Calculated properties

At the DFT (r2SCAN) level, AlN4TaZn2 in I-4 (temperature: 300) shows a c-axis lattice thermal conductivity at room temperature from the Boltzmann transport equation with r2SCAN of 47.80 W/mK.
According to hybrid DFT (HSE06), pyrochlore Lu2O7Pt2 has a theoretical electronic band gap of 3.4 eV.